Calculated properties

[r2SCAN+U+rVV10] TlVHBr₂ (Cmcm): net magnetic moment = 0.0 μB/atom
[DFT-r2SCAN] NaSr₃IrO₆ (R-3c) (remark: the magnetic order is undecided): net magnetic moment = 0.2 μB/atom